First-principles data

Task: estimate the LC-ωPBE-D3(BJ)/SMD//B3LYP-D4 with no outer waters result for the aqueous equilibrium [TaO(OH)3(H2O)2] + C6H9N3O2 ⇌ [TaO(C6H8N3O2)(OH)2] + 3 H2O (ligand, in any protonation state: L-histidinate) (remark: not checked against measurements, and ωB97M-V/SMD's mean absolute error on binding constants is 9.3 log units).
Answer: log10 of the equilibrium constant at 25 °C 12.1

Task: estimate the PBE0-D3(BJ)/SMD//B3LYP-D4 with no outer waters result for the reaction [ReO3(OH)(H2O)] + C2H5NO2 ⇌ [ReO3(C2H4NO2)(H2O)] + H2O in aqueous solution (ligand, in any protonation state: glycinate) (remark: not checked against measurements, and ωB97M-V/SMD's mean absolute error on binding constants is 9.3 log units).
Answer: log10 of the equilibrium constant at 25 °C 3.8

Task: estimate the DLPNO-CCSD(T)/CBS//B3LYP-D4 plus ωB97M-V/SMD solvation with no outer waters result for the equilibrium [TaO(OH)4(H2O)]⁻ + C2H4O3 ⇌ [Ta(C2H2O3)(OH)4]⁻ + 2 H2O in aqueous solution (ligand, in any protonation state: glycolate) (remark: not checked against measurements, and ωB97M-V/SMD's mean absolute error on binding constants is 9.3 log units).
Answer: log10 of the equilibrium constant at 25 °C 9.0

Q: What does ωB97M-V/SMD//B3LYP-D4 with 12 explicit outer waters give for the reaction [WO2(C2HO4)(C2H2O4)(OH)(H2O)] + C2H2O4 ⇌ [WO2(C2HO4)2(C2H2O4)(H2O)] + H2O in aqueous solution (ligand, in any protonation state: oxalate) (remark: not checked against measurements, and ωB97M-V/SMD's mean absolute error on binding constants is 2.5 log units; a species may have a lower form)?
A: The log10 of the equilibrium constant at 25 °C is -1.9 and the standard Gibbs energy of reaction at 25 °C is 11.1 kJ/mol.